Calculated properties

At the r²SCAN level, Mn3Co in Immm shows a bulk resistivity times mean free path along the axis where the product is largest of 20.1 ×10⁻¹⁶ Ω m².
At the r²SCAN+rVV10 level, BaCe2Se3 in P-3m1 shows a ⟨V_Bader⟩(Ba) of 27.7 Å^3, a ⟨V_Bader⟩(Ce) of 22.9 Å^3 and a ⟨V_Bader⟩(Se) of 34.8 Å^3.